According to r²SCAN, the (001) surface of orthorhombic Pd8Zn2As (Immm, No. 71) (d_slab = 13.2 Å) has an average DOS within approximately ±0.2 eV of the Fermi level of 0.409 states/eV per atom. According to LDA, tetragonal MnAu2Ag (I-4m2, No. 119) has an average DOS within approximately ±0.2 eV of the Fermi level of 0.419 states/eV per atom, an average electron speed at the Fermi level of 6.479 10⁵ m/s, a spin polarization ratio near the Fermi energy of -29.51 % and a largest on-site spin moment of 3.829 μ_B.